According to r²SCAN+rVV10, a surface O atom (bonded to 4 Zn; 0.2 Å below the adsorbate-free surface's top heavy atom; one of 2 alike) beside reacted MoO2Cl2 (split into ClMoO2 (on O and Zn) and Cl (on Zn)) on clean wz-ZnO(10-10) surface (coverage = 0.75/nm2) (remark: other products may be lower) has a min. O-Zn bond distance of 1.93 Å and a max. O-Zn bond distance of 2.06 Å.